| Formula | Space group | System | Theory | Remark | Result |
|---|---|---|---|---|---|
| ordered LuTe₀.₅S₀.₅ | R3m | - | BEEF-vdW | - | density of states N(E) averaged over approximately EF ± 0.2 eV 0.184 states/eV per atom; average Fermi velocity 3.304 10⁵ m/s |
| GeMoSi | C2/c | on the lattice of TiGeSi | optB88-vdW | - | density of states N(E) averaged over approximately EF ± 0.2 eV 0.195 states/eV per atom |
| Ta-Au compound TaAu | Cmme | - | SCAN+rVV10 | - | density of states N(E) averaged over approximately EF ± 0.2 eV 0.656 states/eV per atom; average Fermi velocity 5.086 10⁵ m/s |
| GeIr₂PY | I4mm | - | HSE12s | - | density of states N(E) averaged over approximately EF ± 0.2 eV 0.273 states/eV per atom |
| hafnium titanium nitride Hf₂TiN₂ | R3̄m | +3.38% shear strain between [0001] and [1-100] | HSE03+SOC | doubtful: the average over energy may be far from the value at the Fermi level itself, and can even change the other way | density of states N(E) averaged over approximately EF ± 0.2 eV 0.313 states/eV per atom |
| platinum germanide PtGe₂ | Pnnm | -2% biaxial strain in the (001) plane | r²SCAN | - | density of states N(E) averaged over approximately EF ± 0.2 eV 0.421 states/eV per atom; ΔE vs. the undeformed cell 8.351 meV per atom; mean in-plane normal stress in the tension-positive convention -3.407 GPa |
| Mg-La-Al-Pb compound MgLaAlPb₂ | P3m1 | - | PBEsol | - | density of states N(E) averaged over approximately EF ± 0.2 eV 0.186 states/eV per atom |
| L12 Ir₃Zr | Pm3̄m | - | r2SCAN+rVV10 | - | density of states N(E) averaged over approximately EF ± 0.2 eV 0.651 states/eV per atom; average Fermi velocity 5.278 10⁵ m/s |